Computed values

[HSE] La5PAs4 in Immm: electronic DOS in a window of about ±0.2 eV centered on the Fermi energy = 0.036 states/eV per atom
[r²SCAN] SrYPd₂ intermetallic in Pm: atomic volume = 24.7 Å³/atom
[GGA-PBEsol] MgTi₄N₅ (magnesium titanium nitride) in Immm: θD from elastic constants = 979.4 K
[GGA-PBEsol] ordered In₁.₅Ga₀.₅NAs in Amm2, Cd replacing Ga, 1 out of 4: electronic DOS in a window of about ±0.4 eV centered on the Fermi energy = 0.206 states/eV per atom
[GGA-PBEsol] ordered In₀.₅Ga₀.₅N in R3m, O replacing N (next to 1 Ga and 3 In), 1 out of 14: substitution energy = -2.14 eV
[GGA-PBEsol] Ti₂Ta₂Co intermetallic in I4/mmm, neutral antisite Co on the Ta sublattice, 25-atom host supercell (remark: doubtful: the average over energy may be far from the value at the Fermi level itself, and can even change the other way): electronic DOS in a window of about ±0.4 eV centered on the Fermi energy = 1.063 states/eV per atom
[GGA-PBEsol] Ca₂Ag intermetallic, slab model of the (101̄0) surface, roughly 7 Å in thickness, outermost Ca sites occupied by Mg: mean nearest-neighbor separation = 2.992 Å, separation of the outermost nuclei along the surface normal = 4.678 Å, distance from a substituted site to the nearest host atom in the film = 2.864 Å
[r²SCAN] Ta13Nb3 in Amm2, neutral Ta vacancy (site 3 of 7), 32-atom cell (remark: doubtful): electronic DOS in a window of about ±0.4 eV centered on the Fermi energy = 1.156 states/eV per atom
[PET-OMat-S (machine-learned potential)] ordered CsKTe₀.₂₅Se₀.₇₅ in I4mm: polycrystalline transverse sound velocity = 1.299 km s⁻¹, θD from elastic constants = 123.1 K
[HSE12s] Sc2CuGa2 in P4/mbm, (100) surface, 9.7 Å film: electronic DOS in a window of about ±0.2 eV centered on the Fermi energy = 0.558 states/eV per atom
[r²SCAN0] zinc metasilicate in Ibam, Nb replacing Zn, 25% Nb-doped: calculated width of the largest electronic gap close to EF = 3.857 eV, calculated HOMO-LUMO gap = 1.681 eV, total spin moment ms of the cell = 3 μB
[PET-OMat-S (machine-learned potential)] Ag₃Br₂Cl₃ in Cm: polycrystalline transverse sound velocity = 1.194 km s⁻¹, θD from elastic constants = 129.9 K
[mBEEF] CaRuB in P4/nmm: calculated band gap = 0.00 eV
[HISS] ZrS₂I₂, Te replacing S (site 2 of 2) in a sheet, 1 out of 12: conduction band minimum below the vacuum level = 4.32 eV
[HSE] β-germanium nitride, Zn replacing Ge, 1 out of 18 (remark: doubtful: it includes the strain energy of another functional's geometry): substitution energy = 4.18 eV
[HSE] chalcopyrite CdSnP2 in I-42d, Bi substituting for Cd, 1 in 8 (remark: doubtful: it includes the strain energy of another functional's geometry): substitution energy = 2.66 eV
[r²SCAN+D3(BJ)-ATM] Ac2SiBr2 in P-3m1: CBM effective mass = 0.37 mₑ
[r²SCAN] MgPd₂Cu intermetallic in C2/m, Co replacing Cu, 1 out of 8 (remark: doubtful: it relaxed to a cell whose proportions differ from the given one's by over 8%): substitution energy = 0.46 eV
[GGA-PBEsol] Sn₂Si₆C₇Ge in Cm, neutral C vacancy (site 4 of 7), 32-atom supercell, elemental reference states: formation enthalpy = 0.80 eV
[HSE] Pd5Ag2CuAuSn3 in Cm (remark: doubtful: it includes the strain energy of another functional's geometry): E_form = -0.41 eV atom⁻¹
[PET-OMat-S (machine-learned potential)] ordered PbSn₂S₁.₅Se₁.₅ in P2/m: minimum optical phonon frequency ω_min at the Γ point (imaginary modes negative) = -38.80 1/cm
[GGA-PBEsol] WTiSiGe₃ in C2 (remark: without LO-TO splitting): maximum zone-center phonon frequency (no LO-TO splitting) = 353 1/cm
[MS-PBEl] In₂SeS₄ in C2/m (remark: doubtful: it includes the strain energy of another functional's geometry): E_form = -0.23 eV atom⁻¹
[HSE] Cd5ZnS4Se2 in P1, Br substituting for S (site 1 of 4), 1 in 8: substitution energy = 1.29 eV